First-principles data

According to DFT (r2SCAN), Cu2InBS4 (I-4) has a bandgap (r2SCAN, SOC not included) of 1.56 eV.
According to r2SCAN shifted to the HSE06 gap, SrGe7P12 (R-3) has a theoretical onset energy in excess of the band gap E_g of 0.15 eV, a direct absorption onset at α = 10 μm⁻¹ of 2.27 eV, a direct-transition absorption coefficient α(589 nm) of 4.9 per μm and a photovoltaic efficiency limit of a 0.5 μm film from direct optical transitions of 24.9 %.